Sn5Pb3S2Se2Te4 in I4mm / DFT-PBEsol (remark: doubtful: the cell and its end members may not have kept one structure) / formation energy referenced to the P4mm phases of Pb4SSeTe2 and Sn4SSeTe2: -3.883 meV/atom